Crystal, Space group, Case, lab value, Functional, Remark, Result
cubic Ca3Cr4Ga4, I-43m, -, -, PBE, -, unit cell dimension a 7.700 Å
tetragonal MnCoPd3Cu3, P-4m2, -, -, r2SCAN, -, magnetic moment per atom 0.87 μ_B/atom
cubic BaTiO3, Pm-3m, sheared by +3.6% between the [001] and [110] axes, "unstrained BaTiO3 (Pm-3m): band gap = 3.41 eV (thermal gap from high-temperature equilibrium conductivity (above 600 C), conductivity minimum vs PO2)", GW (G0W0@PBE), -, calculated electronic band gap 2.93 eV
trigonal Ga2AlP2Sb, P3m1, -, -, PET-OMat-S (machine-learned potential), -, bulk modulus B 62 GPa
cubic Mn3Si, Pm-3m, -, -, PW91, -, bulk modulus B 177 GPa
Hf2Zr3S10, -, two-dimensional crystal, -, r2SCAN, -, E_vac − E_VBM 6.78 eV
Na3H6NbO7, R3, -, -, PBE, doubtful, direction-averaged hole mass mh (harmonic mean) 4.913 m_e
monoclinic Li2TaNbO6, C2, -, -, MACE-MPA-0 (machine-learned potential), -, average volume per atom 12.6 Å³ per atom
rhombohedral TiCrC2, R-3m, "(0001) biaxial strain, ε = -0.8%", -, PBEsol, -, density of states within about 0.2 eV of the Fermi energy 0.448 states/eV per atom; average Fermi velocity 2.982 10⁵ m/s; E_strain 2.277 meV per atom; average in-plane stress (tensile positive) -5.249 GPa
B2 NiMn, Pm-3m, "(001) biaxial strain, ε = +1%", -, LDA, -, density of states within about 0.2 eV of the Fermi energy 0.707 states/eV per atom; average Fermi velocity 3.772 10⁵ m/s; spin polarization near EF -62.53 %; largest local magnetic moment (spin contribution) 3.582 Bohr magnetons; E_strain 1.156 meV per atom; average in-plane stress (tensile positive) 1.271 GPa
hexagonal LiIO3, -, -, static permittivity = 6.6 (for longitudinal-wave transducer element), PBEsol, -, static εr 8.9
monoclinic ScAl2B5P8, Cm, -, -, PET-OMAD-S (machine-learned potential), -, Hill shear modulus 59.24 GPa; VRH-averaged elastic modulus E 148.4 GPa; Voigt-Reuss-Hill Poisson ratio ν_VRH 0.253; polycrystalline longitudinal sound velocity 7.915 km s⁻¹; polycrystalline transverse sound velocity 4.553 km s⁻¹; Debye temperature from elastic constants 616.5 K